Al5GaN6 (P31m), (10-10) surface, 4.7 Å film by LDA (remark: doubtful: it includes the strain energy of another functional's geometry) → surface energy 2.82 J/m²
tetragonal TiNiSi (P4/nmm), (100) surface plane, t_film = 3.6 Å by LDA (remark: doubtful: it includes the strain energy of another functional's geometry) → surface energy 2.83 J/m²
orthorhombic Si2CGe (Pmn2_1), (100) surface plane, t_film = 11.7 Å by PBEsol (remark: doubtful: it includes the strain energy of another functional's geometry) → surface energy 0.67 J/m²
orthorhombic ordered LiBiSe1.5S0.5 (Imm2), (100) surface plane, t_film = 5.6 Å by LDA → surface energy 0.26 J/m²
trigonal LuF3 (P-3m1), (10-10) surface plane, t_film = 10.1 Å by PET-OMAD-S (machine-learned potential) → surface energy 0.34 J/m²
L12 MnNi3 (Pm-3m), (111) surface, 4.1 Å film by MEAM (force field) → surface energy 1.56 J/m²
orthorhombic WMo2Si6 (C222), (001) surface plane, t_film = 13.2 Å by RPBE (remark: doubtful: it includes the strain energy of another functional's geometry) → surface energy 1.81 J/m²
theta-Al2O3, (100) surface plane, t_film = 22.9 Å by MACE-MPA-0 (machine-learned potential) → surface energy 0.63 J/m² [measured: Al2O3 (phase not stated): mean surface energy 0.905 J/m² (face)]
trigonal Al2NP (P3m1), (11-20) surface plane, t_film = 7.0 Å by r2SCAN → surface energy 0.44 J/m²
rhombohedral ordered Ge0.5Si0.5C (R3m), (11-20) surface plane, t_film = 7.9 Å by AM05 (remark: doubtful: it includes the strain energy of another functional's geometry) → surface energy 2.13 J/m²
orthorhombic ordered Zr0.5Ti0.5Si (Pmc2_1), (010) surface plane, t_film = 15.4 Å by PBE (remark: doubtful: it includes the strain energy of another functional's geometry) → surface energy 2.25 J/m²
rock salt ScP, (001) surface plane, t_film = 8.0 Å by PBE → surface energy 0.76 J/m²